First-principles data

We ran r²SCAN on a neutral Al vacancy (14-fold site) in VNi2Al3 (space group P4/mmm) (24-atom cell) and found that its average nearest-neighbor outward relaxation at the defect site is -0.019 Å and its maximum displacement of a host atom from its unrelaxed position is 0.042 Å.

We ran r²SCAN on a neutral W vacancy (site 4 of 4) in TaW (space group P-1) (32-atom cell) and found that its average nearest-neighbor outward relaxation at the defect site is -0.020 Å and its maximum displacement of a host atom from its unrelaxed position is 0.084 Å.